Simulation summary

r2SCAN+rVV10//rev-vdW-DF2 predicts that the reaction Al(CH3)3* → Al(CH3)2* + CH3* on Rh(111) precovered with 1.3 hfac per nm² (1.57 nm² cell, hfac: hexafluoroacetylacetonate) (remark: the same calculation in rev-vdW-DF2 missed its lab check on clean surfaces' barriers; an adsorbed state may be short-lived; the slab's lower magnetic state isn't used) has a barrier height from the adsorbed reactant to the transition state of 0.20 eV.
PBEsol predicts that Ba/Ta co-substituted Pca2₁ ZrO2 (Ba on 6.25% of cation sites, Ta on 12.5% of cation sites) (stress-free, single Zr26Ta4Ba2O64 special quasirandom structure, collective polarization reversal through the nonpolar tetragonal intermediate) (remark: the same calculation in r2SCAN+rVV10 missed its lab check; real films switch at far lower fields) has an intrinsic coercive field from the maximum slope of the switching path, forward of 9.5 MV/cm and a backward-switching intrinsic Ec, from the steepest gradient of the energy–polarization path of 10.3 MV/cm.
LDA on r2SCAN+rVV10 geometries predicts that a polar Pca2_1 ZrO2(001) slab between the Ti faces of two TiN(111) electrodes shorted together (8 cation planes thick, rock-salt TiN strained to fit the film, abrupt single-domain model, polarization counted from cubic fluorite, with 1/2 O added for each outermost cation at its top interface, at the top electrode) (remark: the same calculation in r2SCAN+rVV10 missed its lab check; a band edge is near the Fermi level in r2SCAN+rVV10, so carriers may spill into the film; electrons in the film probably pin an interface's barrier; includes any change in the interface's bonding) has a change in electron barrier height on polarisation reversal (pointing away from the electrode minus towards it) of 0.17 eV.
r2SCAN ΔSCF on r2SCAN+rVV10 geometries gives a Ru atom (bonded to 10 C, and to Si of the surface) of intact adsorbed RuCp2 on β-Si3N4 (10-10) surface without adsorbates (adsorbed at an areal density of 0.76/nm²) (remark: not checked against measurements; less sure, as electrons probably drifted into a level that the hole pulls down; less sure for a transition metal in a compound) a core-level Ru 3d5/2 binding-energy shift (relative to Ru bonded to 10 C in gaseous RuCp2) of 2.16 eV and a final-state (screening) part of the Ru 3d5/2 shift (relative to Ru bonded to 10 C in gaseous RuCp2) of -1.40 eV.